crystal	symmetry	system	theory	remark	result
RuSi	Pm-3m	Zn on Ru's site	RPBE on r²SCAN geometries	not checked against measurements	heat of solution of zinc (references: bulk Zn and bulk Ru) 3.18 eV
titanium nitride	Fm-3m	scandium replacing titanium	r²SCAN	not checked against measurements	heat of solution of scandium (references: bulk Sc and bulk Ti) -0.37 eV